Calculated properties

crystal; space group; system; functional; computed electronic band gap [eV]
molybdenum monoarsenide (MoAs); Pnma; in the unit cell of FeAs; PBEsol; 0.0